Calculated properties

According to PBEsol, Ca2Si2AsP2Br3 (Cm) has a mean nearest-neighbour (NN) separation for arsenic of 2.283 Å and a mean nearest-neighbour (NN) separation for phosphorus of 2.228 Å.